Within DD-r2SCANH, orthorhombic BaCdF₄ (space group Cmc2₁) is found to have a calculated bandgap of 8.87 eV.

monoclinic MgBiAsO₄ (space group Cm) was studied in MGGAC, where its calculated bandgap equals 3.17 eV.